Computed values

two-atom system of uncharged Ru and Hg in free space, lowest electronic state found, unrestricted calculation by scalar-relativistic Hartree-Fock (remark: unlike r2SCAN's) => net number of unpaired electrons at 2 Å 4
gas-phase dissociative ionization e⁻ + In(iPr)2 → In(iPr) + iPr⁺ + 2 e⁻ by r²SCAN-D4//ωB97X-D3(BJ) (remark: not checked against measurements) => minimum energy thermochemically required for the reaction at 0 K 8.15 eV
titanium-doped R3m InGaZnO4 with a dopant concentration of 3.1×10²¹ cm⁻³ (25% of the indium sites), Ga and Zn occupying separate layers, ordered neutral dopants, lattice vectors from the r2SCAN-relaxed undoped crystal by r²SCAN (remark: not checked against measurements) => average linear lattice expansion if the cell were free to relax -0.406 %, stress-free strain along c -0.231 %, in-plane lattice strain (⊥ c) on relaxing the cell -0.494 %, dopant-induced linear strain normalized to dopant density -1.32 Å3, calculated Eg(strained) − Eg(unstrained) for the dopant-induced lattice strain alone 0.043 eV
an isolated pair of neutral Rb and Cd atoms, lowest electronic state found, relative to the separate atoms by scalar-relativistic PBE0 (remark: not checked against measurements) => pair potential V(r) at r = 0.3 Å 10569.3 eV, pair potential V(r) at r = 0.35 Å 7196.8 eV, pair potential V(r) at r = 0.4 Å 5090.2 eV, pair potential V(r) at r = 0.45 Å 3582.2 eV, pair potential V(r) at r = 0.5 Å 2594.8 eV, pair potential V(r) at r = 0.6 Å 1477.3 eV
two-atom system of uncharged Os and Bi in free space, lowest electronic state found, head-on collision, vs. center-of-mass energy by scalar-relativistic r²SCAN (remark: not checked against measurements; lacks spin-orbit coupling, which matters here) => classical turning point at 1 eV 2.013 Å, classical turning point at 3 eV 1.936 Å, classical turning point at 10 eV 1.786 Å, classical turning point at 30 eV 1.582 Å, classical turning point at 100 eV 1.307 Å
extra Li atom in ordinary-density amorphous SiO2 built by bond switching, charge state +1, averaged over cells by DD-PBE0 on r²SCAN geometries (remark: not checked against measurements; the glass is a bond-switching model) => activation barrier for moving 10 Å from the ground-state site 0.71 eV
dissociation of adsorbed SiH2CH3 into adsorbed CH3 and adsorbed SiH2 on the Ru/Si-terminated (110) surface of CsCl-type RuSi by rev-vdW-DF2 (remark: this method missed its lab check) => ETS − EIS, with the adsorbed reactant as initial state 1.26 eV
pristine Mo(110), ordered monolayer of the carboxylic acid C3H6O2 (R-COOH → RCOO* + ½ H2, R = ethyl) by rev-vdW-DF2 (remark: not checked against measurements; a small difference, which magnifies errors; at one density or more, a carboxylate has bent over, and binds through its carbon too) => differential reaction energy per molecule from 3.58 to 4.09 molecules/nm² (negative = favorable) -2.1 eV, differential reaction energy per molecule from 4.09 to 4.77 molecules/nm² (negative = favorable) -2.4 eV
diamond (C), v_C–v_C complex, charge 0, spin 1, about C2 symmetry, nucleus: C with 4 C at 1.54 to 1.55 Å, 4.44 Å from the atom with the most spin, mean of 2 alike by PBEsol on HSE06 geometries (remark: the ground state is unsure; may be spin-contaminated) => ¹³C isotropic hyperfine parameter a_iso 6.66 MHz, dipolar part of the ¹³C hyperfine interaction, (A∥ − A_iso)/2 0.91 MHz, local spin population from Voronoi analysis 0.015 electrons
short-circuited TiN(001)/wurtzite Al0.67Sc0.33N(0001)/TiN(001) capacitor, monodomain ordered-alloy ferroelectric (zigzag minority-cation chains) 8 cation layers thick, B1 TiN constrained to its in-plane lattice, abrupt interfaces by r²SCAN+rVV10 (remark: not checked against measurements) => bulk ⟨Δz⟩ (mean out-of-plane polar cation–anion offset) 0.50 Å
a-InGaZnO4, O atom (bonded to 1 In and 3 Zn; 2.76 Å from the defect) at interstitial H (charge +1; as a hydroxyl; nearest metals Zn at 2.4 Å, Zn at 2.5 Å, Zn at 2.6 Å, In at 2.7 Å and Zn at 2.9 Å) by r²SCAN (remark: such values missed their lab check; a learned potential made the glass; includes a lasting rearrangement of the glass) => oxygen-17 quadrupolar coupling C_Q 2.22 MHz, EFG tensor asymmetry 0.20
gaseous SiEt2Cl, name: chlorodiethylsilicon by binary-encounter-Bethe (BEB) theory on Hartree-Fock orbitals with an ωB97M-V threshold (remark: not checked against measurements) => total electron-impact ionization cross section at 8 eV 0.0843 Å², total electron-impact ionization cross section at 10 eV 0.436 Å², total electron-impact ionization cross section at 12 eV 0.827 Å², total electron-impact ionization cross section at 15 eV 2.37 Å², total electron-impact ionization cross section at 20 eV 6.33 Å², total electron-impact ionization cross section at 30 eV 12.0 Å²